First-principles data

Q: What does PBEsol (partly with r2SCAN force constants) + T-matrix and Boltzmann transport give for phosphorus in an interstitial position in 4H-SiC in P6₃mc (4H polytype, charge +3, no free-carrier scattering, 1e20 defects/cm³, averaged over directions) (remark: the same calculation in r2SCAN missed its lab check on dopants that give free carriers; the defect's scattering is probably a little low; from a small supercell, whose images affect the defect strongly; the force constants are rough)?
A: The LTC at 300 K with a 20 nm boundary MFP is 22.6 W/mK, the LTC at 300 K with a 100 nm boundary MFP is 48.7 W/mK and the LTC at 300 K with a 1000 nm boundary MFP is 109 W/mK.